Calculations on an O atom (bonded to C, and to Si of the surface) of intact adsorbed Mo(CO)6 on clean Si-Co-Si trilayer-terminated CoSi2(111) (adsorbate coverage of 0.91 per nm²) with PBEsol ΔSCF on r²SCAN+rVV10 geometries (remark: its lab check passed, but had no case like this; at best metastable, as a reacted form is lower) yield an O 1s core-level binding energy relative to E_F (calibrated against one experimental peak) of 532.11 eV.

With DFT-LDA, we obtain for the Ruddlesden-Popper phase Ca2TiO4 (+2% biaxially strained (001) film, P42/ncm structure, axes as in the high-symmetry RP parent cell, a ≤ b) (remark: the same calculation in PBEsol on the r2SCAN+rVV10 structure missed its lab check) an optical dielectric constant along the a axis of 5.15, a high-frequency dielectric constant along b of 5.15 and a c-axis electronic dielectric constant of 4.83.

Calculations on [Al(C10H12N2O8)(OH)]2− in water (octahedral, singlet, ligand bound by 2 amine N and 3 carboxyl O; ligand, in any protonation state: ethylenediaminetetraacetate) with B3LYP-D4/C-PCM with no outer waters yield a highest harmonic vibrational frequency of 3851 cm⁻¹.

With r²SCAN+rVV10, we obtain for one titanium atom on an unsupported, defect-free monolayer of 1T-PtS2 (as adsorbed) (remark: this method missed its lab check) an out-of-plane distance from the centre plane of the sheet of 1.22 Å.

With HSE06-D3(BJ)//r²SCAN+rVV10, we obtain for the reaction PhSH → SPh* + H* (by S-H scission; PhSH = benzenethiol) on amorphous HfO2 with 6.7 OH per nm² (1.19 nm² cell) (remark: r2SCAN+rVV10 missed its lab check on barriers; one patch of a glass that a learned potential made) a ΔE‡ (from the adsorbed state) of 0.09 eV and an apparent activation energy relative to the separated reactants of -1.17 eV.

With TASK on r²SCAN+rVV10 geometries, we obtain for 2H-phase WS2 (P63/mmc) with 1% As-for-S substitution (dopant concentration 3.7×10²⁰ cm⁻³) (layered bulk crystal, periodic neutral dopants, pristine r2SCAN+rVV10 cell, no SOC) (remark: not checked against measurements) an energy of the conduction valley at 0.25 of the way from K to H relative to the band edge (undoped host) of 0.022 eV and a change on doping in the energy of the conduction valley at 0.25 of the way from K to H relative to the band edge of 0.009 eV.

Calculations on tris(tert-butoxy)(hydroxy)silane adsorbed on bare tungsten(110) (supercell area of 1.13 nm²) with optB88-vdW//r²SCAN+rVV10 (remark: not checked against measurements; crowded by its periodic images; the adsorbed molecule has a nearly broken bond) yield a molecular adsorption energy (negative if bound) of -1.61 eV.

With B2GP-PLYP-D3(BJ)//ωB97X-D3(BJ), we obtain for gaseous SnS2 (name: tin disulfide) (remark: not checked against measurements; spin-contaminated) an ionization energy without geometry relaxation of 9.66 eV.

Calculations on the ligand transfer F* + GaCl3 → Cl* + GaFCl2, which hands Cl to a top Zn atom (originally bonded to 4 F and 1 O) on fluorinated (10-10) facet of wurtzite-phase ZnO carrying 11.9 F per square nanometre (cell area 1.34 nm²) with RPBE//r²SCAN+rVV10 (remark: not checked against measurements; a surface atom is also pulled from its site; other bonds change too; the product has a lower form; the surface is metastable, as it has a lower form) yield an energy of the separated products relative to the separated reactants of 1.46 eV and an energy of the desorbed gaseous product relative to its adsorbed state of 1.23 eV.

Calculations on the gas-phase reaction CCl2 → CCl + Cl with ωB97M-V//PBE0-D3(BJ) yield a BDE_298 of 328.2 kJ/mol, a reaction free energy at 298 K and 1 bar of 291 kJ/mol, a reaction free energy at 500 K and 1 bar of 266 kJ/mol and a reaction free energy at 700 K and 1 bar of 240 kJ/mol.

Calculations on the Te⁺ + SiH3 + 2e⁻ product channel in the electron ionization of gas-phase Te(SiH3) with r²SCAN-D4//ωB97X-D3(BJ) (remark: not checked against measurements) yield a thermochemical threshold at 0 K of 11.63 eV.

Calculations on Mg-doped antipolar orthorhombic Pbca ZrO2 with 3.12% Mg on the cation sites and 1.56% charge-compensating O vacancies on the O sites (film constrained in plane to the (111) net of the polar phase, biaxially strained by +1%, own lowest-energy orientation, alloy modeled by one Zr31MgO63 SQS) with DFT (PBEsol) (remark: not checked against measurements) yield a computed band gap E_g (counting any defect levels) of 3.59 eV.